Compound  Space group  Case  Functional  Remark  Result
alpha-SnSe  Pnma  interstitial H  r2SCAN+rVV10, against HSE06's band edges  -  defect's donor level, below the conduction-band bottom 0.12 eV; defect's acceptor level, above the valence-band top 0.92 eV; defect's deepest level, from the nearer band edge 0.12 eV; formation energy of interstitial H⁺ at the valence-band top 1.03 eV
ZnCN2  I-42d  interstitial Cl  r2SCAN, against HSE06's band edges  -  defect's donor level, below the conduction-band bottom 1.67 eV; defect's acceptor level, above the valence-band top 2.67 eV; defect's deepest level, from the nearer band edge 1.67 eV
BeBiLaBaS5  P2_12_12_1, #19  Mg replacing La  r2SCAN+rVV10, against HSE06's band edges  -  defect's donor level, below the conduction-band bottom 2.08 eV; Mg's acceptor level above the valence-band top 0.68 eV
TiGe2O6  P321, #150  interstitial F atom  r2SCAN, against HSE06's band edges  -  defect's donor level, below the conduction-band bottom 1.61 eV; defect's acceptor level, above the valence-band top 2.56 eV; defect's deepest level, from the nearer band edge 1.61 eV
wurtzite-derived ZnSiN2  -  B replacing Si  r2SCAN, against HSE06's band edges  -  defect's donor level, below the conduction-band bottom 4.12 eV; height of B's acceptor level above the valence-band top 1.02 eV; defect's deepest level, from the nearer band edge 1.02 eV
MgLa2GeO6  R-3, #148  interstitial Ru atom  r2SCAN, against HSE06's band edges  -  defect's donor level, below the conduction-band bottom 3.13 eV; defect's deepest level, from the nearer band edge 2.87 eV
ordered Ga0.2Al0.8P  Cmc2_1, #36  interstitial H atom  r2SCAN+rVV10, against HSE06's band edges  -  defect's donor level, below the conduction-band bottom 1.32 eV; defect's acceptor level, above the valence-band top 1.22 eV; defect's deepest level, from the nearer band edge 1.22 eV; formation energy of interstitial H⁺ at the valence-band top 0.89 eV
ordered Hf1.5Zr1.5TaO3NS4  P1, #1  antisite N on the O sublattice  r2SCAN, against HSE06's band edges  -  defect's donor level, below the conduction-band bottom 2.25 eV; defect's acceptor level, above the valence-band top 0.84 eV; defect's deepest level, from the nearer band edge 0.84 eV; peak of the defect's emission 2.13 eV; defect's classical barrier to capture 2.51 eV
B5As4P  R3m  interstitial H  r2SCAN, against HSE06's band edges  -  defect's donor level, below the conduction-band bottom 1.22 eV; defect's acceptor level, above the valence-band top 0.73 eV; defect's deepest level, from the nearer band edge 0.73 eV; formation energy of interstitial H⁺ at the valence-band top 2.66 eV
AlGa2Se3  P-3c1, #165  interstitial H atom  r2SCAN+rVV10, against HSE06's band edges  -  defect's donor level, below the conduction-band bottom 1.14 eV; defect's acceptor level, above the valence-band top 0.83 eV; defect's deepest level, from the nearer band edge 0.83 eV; formation energy of interstitial H⁺ at the valence-band top 0.76 eV
B3Se2S  P-3m1  interstitial H  r2SCAN+rVV10, against HSE06's band edges  -  defect's donor level, below the conduction-band bottom 1.43 eV; defect's acceptor level, above the valence-band top 1.05 eV; defect's deepest level, from the nearer band edge 1.05 eV; formation energy of interstitial H⁺ at the valence-band top 1.54 eV
InCl  Cmcm  interstitial H  r2SCAN+rVV10, against HSE06's band edges  -  defect's donor level, below the conduction-band bottom 0.89 eV; defect's acceptor level, above the valence-band top 0.55 eV; defect's deepest level, from the nearer band edge 0.55 eV; formation energy of interstitial H⁺ at the valence-band top 0.99 eV
wollastonite (CaSiO3)  P-1  interstitial H  r2SCAN, against HSE06's band edges  -  defect's donor level, below the conduction-band bottom 2.19 eV; defect's acceptor level, above the valence-band top 4.47 eV; defect's deepest level, from the nearer band edge 2.19 eV; formation energy of interstitial H⁺ at the valence-band top, from H2 gas -2.26 eV
ScCsSe2  C2/c, #15  As replacing Se  r2SCAN, against HSE06's band edges  -  defect's donor level, below the conduction-band bottom 2.47 eV; defect's acceptor level, above the valence-band top 1.75 eV; defect's deepest level, from the nearer band edge 1.56 eV; peak energy of the acceptor's emission 1.26 eV; defect's classical barrier to capture 0.81 eV
LaOSe  I4/mmm, #139  interstitial H atom  r2SCAN, against HSE06's band edges  -  defect's donor level, below the conduction-band bottom 1.29 eV; defect's deepest level, from the nearer band edge 0.83 eV; defect's acceptor level, above the valence-band top 0.83 eV; formation energy of interstitial H⁺ at the valence-band top 0.69 eV
CdSe2  Pnnm  interstitial H  r2SCAN+rVV10, against HSE06's band edges  -  defect's donor level, below the conduction-band bottom 0.55 eV; defect's acceptor level, above the valence-band top 0.29 eV; defect's deepest level, from the nearer band edge 0.29 eV; formation energy of interstitial H⁺ at the valence-band top 1.18 eV
Zn3Ga4Al3Ge3N13  C2221  C on N's site  r2SCAN, against HSE06's band edges  -  defect's donor level, below the conduction-band bottom 3.09 eV; defect's deepest level, from the nearer band edge 1.55 eV; dopant acceptor level above the valence-band top 1.55 eV
KTl7U2O10  Pm  N on O's site  r2SCAN, against HSE06's band edges  -  defect's donor level, below the conduction-band bottom 2.17 eV; defect's deepest level, from the nearer band edge 0.57 eV; dopant acceptor level above the valence-band top 0.57 eV
InAgI2  I4/mcm, #140  interstitial H atom  r2SCAN+rVV10, against HSE06's band edges  -  defect's donor level, below the conduction-band bottom 0.57 eV; defect's acceptor level, above the valence-band top 0.51 eV; defect's deepest level, from the nearer band edge 0.51 eV
As2S11  P1, #1  P replacing S  r2SCAN+rVV10, against HSE06's band edges  -  defect's donor level, below the conduction-band bottom 2.23 eV; defect's acceptor level, above the valence-band top 1.25 eV; defect's deepest level, from the nearer band edge 1.25 eV; peak of the defect's emission 1.22 eV; defect's classical barrier to capture 1.06 eV
Sn2TlMg2As5  P1, #1  Ge replacing Tl  a hydrogen-like model (on r2SCAN's band mass)  a hydrogen-like estimate  defect's donor level, below the conduction-band bottom 0.01 eV; defect's deepest level, from the nearer band edge 0.01 eV
MoPtMgO6  P-42_1m, #113  interstitial K atom  r2SCAN, against HSE06's band edges  -  defect's donor level, below the conduction-band bottom 0.45 eV; defect's deepest level, from the nearer band edge 0.45 eV
ZrPtBa3Se2S4  Cc, #9  Na replacing Ba  r2SCAN, against HSE06's band edges  -  defect's donor level, below the conduction-band bottom 1.64 eV; defect's acceptor level, above the valence-band top 0.58 eV; defect's deepest level, from the nearer band edge 0.58 eV; peak of the defect's emission 1.18 eV; defect's classical barrier to capture 0.60 eV
Sc3O4F  C2/m, #12  interstitial H atom  r2SCAN, against HSE06's band edges  -  defect's donor level, below the conduction-band bottom 2.21 eV; defect's deepest level, from the nearer band edge 2.21 eV; defect's acceptor level, above the valence-band top 3.98 eV; formation energy of interstitial H⁺ at the valence-band top, from H2 gas -2.51 eV
AlBe3Hg3CuTe8  P-4, #81  interstitial H atom  r2SCAN+rVV10, against HSE06's band edges  -  defect's donor level, below the conduction-band bottom 0.86 eV; defect's acceptor level, above the valence-band top 0.89 eV; defect's deepest level, from the nearer band edge 0.86 eV; formation energy of interstitial H⁺ at the valence-band top 1.10 eV
Bi2Si2O7  C2/m  interstitial H  r2SCAN, against HSE06's band edges  -  defect's donor level, below the conduction-band bottom 0.86 eV; defect's deepest level, from the nearer band edge 0.86 eV; defect's acceptor level, above the valence-band top 2.62 eV; formation energy of interstitial H⁺ at the valence-band top, from H2 gas -1.52 eV
CuLi2I3  Cmc2_1, #36  Te replacing I  r2SCAN, against HSE06's band edges  -  defect's donor level, below the conduction-band bottom 4.00 eV; defect's acceptor level, above the valence-band top 1.61 eV; defect's deepest level, from the nearer band edge 1.61 eV; peak energy of the acceptor's emission 2.21 eV; defect's classical barrier to capture 4.04 eV